Calculations on P(Si) in hafnon (HfSiO4) (charge -2, spin 1/2, about C1 symmetry, nucleus: O with 1 P at 1.68 Å and 2 Hf at 2.09 to 2.19 Å, 1.68 Å from the atom with the most spin) with r²SCAN on HSE06 geometries (remark: this charge is never the stable one) yield an e²qQ/h for ¹⁷O of -3.01 MHz and a site spin magnetisation (Voronoi-cell integration) of 0.110 electrons.